Calculated properties

Calculations on the band of the torsion of CH3 bonded to N (mixed with the torsion of CH3 bonded to C; Hf-N stretch of N bonded to two C and Hf; one mode per cell) at the reacting site after the step Si-H* + Hf(NEtMe)4 → Si-Hf(NEtMe)3* + HNEtMe on Si(111):H with one H on every atop site (supercell cross-section 1.2 nm²) with rev-vdW-DF2 (remark: not checked against measurements; the product may have lower forms) yield an infrared intensity I⊥ (per cell, field perpendicular to the surface plane) of 0.0 km/mol. Calculations on a Zn atom (neighbours O at 1.93, 1.95, 1.98 and 2.16 Å; nearest metal Ga at 2.76 Å; 4.8 Å from the defect) at an O vacancy (charge +1; the missing O was bonded to 2 Ga and 2 Zn; nearest metals Ga at 1.8 Å, Zn at 2.2 Å, Zn at 2.4 Å, Ga at 3.0 Å and Zn at 3.1 Å) in amorphous In-Ga-Zn-O (In:Ga:Zn = 1:3:6) with LAK on r2SCAN geometries (remark: not checked against measurements; a learned potential made the glass; it may ionize in a larger cell; the isotropic part lacks core polarization; this form is never the stable one in HSE06) yield an isotropic part of the ⁶⁷Zn hyperfine interaction of 31.8 MHz, a ⁶⁷Zn hyperfine principal value (smallest in magnitude) of 30.1 MHz, a ⁶⁷Zn HFC tensor principal value of intermediate magnitude of 31.4 MHz and a ⁶⁷Zn hyperfine tensor eigenvalue of greatest magnitude of 34.0 MHz. Calculations on wurtzite GaN alloyed with Be and Sn at 12.5% and 12.5% of the cation sites, respectively (fully relaxed, single Ga36Be6Sn6N48 SQS) with r2SCAN+rVV10 (remark: not checked against measurements) yield a thickness-mode electromechanical coupling coefficient kt² of 2.1 %. Calculations on gaseous SiMe(OH)2⁺ (singlet, cation of: dihydroxo(methyl)silicon) with ωB97X-D3(BJ) yield a zero-point energy of 1.792 eV.